a parallel bilayer of Bi2Te3 sliding from AbCaB CaBcA to AbCaB AbCaB stacking, sites lettered from the bottom, anions in capitals
functional: rev-vdW-DF2
remark: not checked against measurements
in-plane lattice parameter a constrained to the monolayer value: 4.378 Å